Calculated properties

Crystal	Case	Method	Remark	Result
W(110) (clean surface)	reaction HfCpCl3 → Hf(C5H5)Cl2* + Cl* (HfCpCl3 = trichloro(cyclopentadienyl)hafnium) at a full inhibitor layer of acetic acid (bound by AcOH → C2H3O2* + ½ H2; 7.4 per nm²), less one molecule per cell,, cell footprint 1.48 nm²	r2SCAN+rVV10	not checked against measurements; a product has no bond to the surface, and might desorb; the inhibitors move aside, over an unknown barrier	E(adsorbed products) − E(separated reactants) 1.23 eV
bare TiN(100) slab	reaction [CH3O]* + Mo(PhEt)2 → [CH3O]Mo(PhEt)* + PhEt (Mo(PhEt)2 = bis(ethylbenzene)molybdenum) at a full inhibitor layer of trimethoxy(propyl)silane (bound by Si(nPr)(OMe)3 → SiC5H13O2* + CH3O*; 1.7 per nm²), cell footprint 1.78 nm²	optB88-vdW//r2SCAN+rVV10	not checked against measurements	E(adsorbed products) − E(separated reactants) 0.98 eV; reaction energy to the fully separated products, referenced to the separated reactants 0.32 eV